| compound | space group | system | functional | remark | directionally averaged hole effective mass (harmonic mean) [m0] |
|---|---|---|---|---|---|
| Bi3GeSbTe7 | P3m1, trigonal | (0001) in-plane biaxial strain of -2.25% | DFT-LDA | - | 0.094 |
| BaHfO7Ti2 | Imma, orthorhombic | at 4 GPa | r2SCAN+rVV10 | doubtful: the result may have an error that comes from the set-up or the analysis | 0.708 |